At the r²SCAN level, Li₁₇MnTiTa₁₇O₃₆ in Cm, monoclinic shows a rigidity modulus of 111 GPa and a modulus of elasticity in tension of 276 GPa.
According to r²SCAN+rVV10, LiRhCdSn in F-43m has a rigidity modulus of 38 GPa and a modulus of elasticity in tension of 102 GPa.